Computed values

| Compound | Space group | System | Theory | Result |
|---|---|---|---|---|
| Ta2AlC | P6_3/mmc | interstitial Ni (Ni_i) diffusion | DFT (r2SCAN) | magnetic moment of Ni (at the transition state) 0 μB; relaxation volume (at the transition state) 8.6 Å³; shortest Ni-Al distance (at the transition state) 2.19 Å; shortest Ni-Ta distance (at the transition state) 2.48 Å |
| NbC | Fm-3m | vacancy-assisted Ni migration, substitutional on the Nb site, paired with V_Nb | optB86b-vdW on r2SCAN geometries | magnetic moment of Ni (in the lowest state) 0 μB |